First-principles data

formula; space group; case; method; remark; result
interstitial In in amorphous Ta4N5; -; starting positions at the largest voids, after relaxation, mean over sites; r2SCAN; "not checked against measurements; a learned potential made the glass; the glass settled further at some sites"; solution energy relative to bulk In 1.77 eV
Y4Rh9Si5; No. 166; r2SCAN-optimized geometry; PBEsol; -; mean Fermi velocity vF 4.32 ×10⁵ m/s
AlH2(N,N′-dimethylacetamidinato) adsorbate on Al/Rh-terminated RhAl(110); -; Me-amd: N,N'-dimethylacetamidinate; detailed balance with unit sticking on optB88-vdW//rev-vdW-DF2; the same calculation in rev-vdW-DF2 missed its lab check on binding energies; "desorption rate constant at 200 °C, log10(k/s⁻¹) -16.5; desorption rate constant at 300 °C, log10(k/s⁻¹) -10.6; desorption rate constant at 400 °C, log10(k/s⁻¹) -6.5"
O_S in free-standing puckered monolayer SnS; -; -; r²SCAN+rVV10; "the carrier is lower when delocalised; one charge is never the lowest in HSE06 (negative U); such values missed their lab check"; "(1+/0) charge transition level above the VBM -0.51 eV; donor ionization energy (1+/0) 2.38 eV; Fermi-level position of the +1/0 charge-state transition, with the vacuum level as zero -5.47 eV"
stack of HfO2 on In-terminated InP(001); -; interface 1, the upper cation-terminated (001) face of InP against HfO2; TASK; "one small model of the interface; the same calculation in HSE06 missed its lab check"; "hole barrier from InP into amorphous HfO2 (VBM of InP minus VBM of amorphous HfO2) 1.35 eV; ΔEC = EC(a-HfO2) − EC(InP) 2.19 eV"
solution-phase reaction Zr(OH)3(OSi(OH)3) + H3PO4 = Zr(OH)3(OP(O)(OH)2) + Si(OH)4 (as written, in water); -; pure water as a continuum only, non-dissociated solutes at 1 mol/L; DLPNO-CCSD(T)/CBS//B3LYP-D4 plus ωB97M-V/SMD solvation; checked against only a few measurements; ΔG of reaction (25 °C) -11.3 kJ/mol
3C-carborundum; No. 216; complex of an O substitutional on C and a vacant Si site, 3C polytype, charge +1, spin 3/2, about C3v symmetry, nucleus: C with 4 Si at 1.88 to 1.89 Å, 2.92 Å from the atom with the most spin, mean of 6 alike; r²SCAN on HSE06 geometries; "a state with opposed spins is lower; not HSE06's ground state"; spin density integrated over the atom's Voronoi cell 0.044 electrons
antipolar Pbca-ZrO2 with 6.25% of the host cations replaced by germanium; -; εxx = εyy = +1% referred to the polar phase's (001) plane, this phase's own lowest-energy orientation, one SQS realization, Zr30Ge2O64; PBEsol; not checked against measurements; energy difference from the polar Pca2_1 film, E − E_film(Pca2_1) 24.8 meV per formula unit
Rh2Si; No. 62; J ∥ [010] on (100), single crystal, Fuchs-Sondheimer-type diffuse surfaces with p = 0; r²SCAN + a Boltzmann size-effect model; "not checked against measurements; its bulk resistivity comes from a calculation that missed its lab check"; "square-wire resistivity at 295 K and 5 nm linewidth 98.7 μΩ·cm; square-wire resistivity at 295 K and 10 nm linewidth 80.3 μΩ·cm; square-wire resistivity at 295 K and 20 nm linewidth 71.5 μΩ·cm"
amorphous Al2O3 with 7.2 F per nm²; -; reaction Al* + 3 F* + 2 Hacac(g) → Al vacancy + AlF(acac)2(g) + 2 HF(g) at a top Al atom (originally bonded to 2 O and 2 F), 1.11 nm² cell; HSE06-D3(BJ)//r²SCAN+rVV10; "r2SCAN+rVV10 missed its lab check on which materials etch; one patch of a glass that a learned potential made; the surface is metastable, as it has a lower form"; overall ΔE per removed atom 2.11 eV
the aqueous cleavage of the Si-Br bond of Si(SiH3)3-Br (a cluster model of silicon after a halogen's etch) by OH⁻; -; 3 further explicit waters, etchant at 1 mol/L, direct path with no adduct; LC-ωPBE-D3(BJ)/SMD//B3LYP-D4; this method missed its lab check; "Gibbs free energy of the reactant complex relative to the separated reactants at 25 °C 44.6 kJ/mol; free energy of the product complex with respect to the isolated reactants at 25 °C -77.0 kJ/mol"
Heusler Ni2TiGa; Fm-3m; r2SCAN structure; r²SCAN + Boltzmann transport with a constant relaxation time; "this method missed its lab check on Hall coefficients for a constant mean free path; the lattice has imaginary phonons at 295 K in one or more functionals; the mean Hall coefficient's sign depends on the scattering that is assumed"; 295 K ordinary Hall coeff. (low field, − for electrons, + for holes) 0.584 ×10⁻¹⁰ m³/C
an extra Tl atom in organosilicate glass (SiCOH) with CH2 as a quarter of its bridges; -; mean over cells' lowest sites; r²SCAN+rVV10 on r²SCAN geometries; "not checked against measurements; the glass is a bond-switching model; a charge between them is left out, as it didn't stay on the guest; inside a band"; (3+/1+) charge transition level above the VBM -0.13 eV
OH-terminated amorphous Ta2O5 (4.7 OH nm⁻²); -; "HfCl4 adsorbed on a full inhibitor layer of acetylacetone (enol) (bound by Hacac + OH* → C5H7O2* + H2O; 3.1 per nm²), less one molecule per cell,, 1.27 nm² surface unit cell"; optB88-vdW//r²SCAN+rVV10; "not checked against measurements; one patch of a glass that a learned potential made; the slab has a lower form"; adsorption energy for molecular (undissociated) adsorption, negative if favourable -2.51 eV
amorphous Ga2O3; -; Ga atom (bonded to 5 O at 1.85 to 2.03 Å), defect-free, quenched sample 3; HSE06 on r²SCAN geometries; "such values missed their lab check; a learned potential made the glass"; ⁷¹Ga quadrupolar coupling constant C_Q -20.4 MHz
amorphous oxide of In and Zn in the atomic ratio 1:1; -; "O atom (bonded to 1 In and 3 Zn; 3.41 Å from the defect) at interstitial H (charge -1; as H on metal; nearest metals Zn at 1.8 Å, In at 1.9 Å, Zn at 2.0 Å, Zn at 3.0 Å and In at 3.1 Å)"; r2SCAN; "such values missed their lab check; a learned potential made the glass; it may ionize in a larger cell; usually not the lowest form at this charge"; "¹⁷O quadrupole coupling C_Q (eQV_zz/h) -1.92 MHz; quadrupole asymmetry parameter η 0.54"